Calculated properties

C3 Nb1 Ta1 Ti2 in R3m; PBEsol; softest optical mode frequency at q = 0 (negative if unstable): 89.16 cm^-1
In2 Ta1 Ti1 in P4/mmm; SevenNet-0 (machine-learned potential); softest optical mode frequency at q = 0 (negative if unstable): 78.40 cm^-1
TiVInC in P63mc; MACE-MPA-0 (machine-learned potential); softest optical mode frequency at q = 0 (negative if unstable): 58.74 cm^-1
Cr5 W1 in C2/m; PBEsol; softest optical mode frequency at q = 0 (negative if unstable): 159.1 cm^-1
Ag1 Hf1 In1 S3 in Cmcm; PET-OMat-S (machine-learned potential); softest optical mode frequency at q = 0 (negative if unstable): 15.75 cm^-1
Fe4Ni in R-3m; MACE-MPA-0 (machine-learned potential); softest optical mode frequency at q = 0 (negative if unstable): 53.98 cm^-1
Cu1 O1 S1 Sc1 in R3̄m; PBEsol; softest optical mode frequency at q = 0 (negative if unstable): 105.2 cm^-1
Ca2 La1 Zn3 in P4/mmm; PBEsol; softest optical mode frequency at q = 0 (negative if unstable): 70.56 cm^-1
Fe1 Pt4 Rh5 in P4/mmm; PET-OMat-S (machine-learned potential) (remark: not the ground state); softest optical mode frequency at q = 0 (negative if unstable): 44.93 cm^-1
Rb2MgCl2Br2 in I4/mmm; PET-MAD-S 1.6 (machine-learned potential); softest optical mode frequency at q = 0 (negative if unstable): 50.29 cm^-1
ordered InAs₀.₈Sb₀.₂ in Imm2; PET-OMAD-S (machine-learned potential); softest optical mode frequency at q = 0 (negative if unstable): 38.90 cm^-1
Ag7 Pt3 in Pmm2; PET-OMAD-S (machine-learned potential); softest optical mode frequency at q = 0 (negative if unstable): 32.90 cm^-1
Au2 Ge2 Sc1 Y1 in P3m1; PBEsol; softest optical mode frequency at q = 0 (negative if unstable): 70.64 cm^-1
Fe1 Mn2 Ni1 in I4̄m2; PBEsol (remark: doubtful); softest optical mode frequency at q = 0 (negative if unstable): 207.7 cm^-1
Au1 Fe1 Pt2 in R3̄m; EAM (force field); softest optical mode frequency at q = 0 (negative if unstable): 43.89 cm^-1
Ag1 Mo5 in P2/m; EAM (force field); softest optical mode frequency at q = 0 (negative if unstable): 84.93 cm^-1
Pb6 Se5 Te1 in P3̄m1; PET-OMAD-S (machine-learned potential); softest optical mode frequency at q = 0 (negative if unstable): 26.50 cm^-1
Ca1 Co2 P1 Si1 in I4mm; PBEsol; softest optical mode frequency at q = 0 (negative if unstable): 214.0 cm^-1
ordered ZnS₀.₄Se₀.₂Te₀.₄ in I4̄m2; MACE-MPA-0 (machine-learned potential); softest optical mode frequency at q = 0 (negative if unstable): 36.33 cm^-1
Cu2 Hg1 S3 Se1 Si1 in Cm; PBEsol; softest optical mode frequency at q = 0 (negative if unstable): 38.92 cm^-1
BaScTe3 in C2/m; PBEsol; softest optical mode frequency at q = 0 (negative if unstable): 34.77 cm^-1
Ge1 N1 Ti2 in R3̄m; PBEsol; softest optical mode frequency at q = 0 (negative if unstable): 123.3 cm^-1
Sc4ZrRh5 in P4/mmm; PBEsol; softest optical mode frequency at q = 0 (negative if unstable): 53.95 cm^-1
Cu1 Mn1 Ni2 in I4/mmm; r²SCAN; softest optical mode frequency at q = 0 (negative if unstable): 198.5 cm^-1
Al6 Nb1 Ti1 in C2/m; PBEsol; softest optical mode frequency at q = 0 (negative if unstable): 163.0 cm^-1
Cd1 Na2 O4 Ti1 in I4̄; PBEsol; softest optical mode frequency at q = 0 (negative if unstable): 122.7 cm^-1
Mo1 Ta7 in I4/mmm; EAM (force field); softest optical mode frequency at q = 0 (negative if unstable): 96.05 cm^-1
Cd1 Cl6 Ir1 Rb1 in P312; PBEsol; softest optical mode frequency at q = 0 (negative if unstable): 43.31 cm^-1
TaPt in P4/mmm; MACE-MPA-0 (machine-learned potential); softest optical mode frequency at q = 0 (negative if unstable): 95.38 cm^-1
Co2 Ni3 Pt2 in I4/mmm; EAM (force field); softest optical mode frequency at q = 0 (negative if unstable): 69.45 cm^-1
Co2 Sn1 Zr2 in Cmmm; PET-OMat-S (machine-learned potential); softest optical mode frequency at q = 0 (negative if unstable): 95.35 cm^-1
Nb1 Pt3 Ti2 in Imma; PET-OMat-S (machine-learned potential); softest optical mode frequency at q = 0 (negative if unstable): 73.34 cm^-1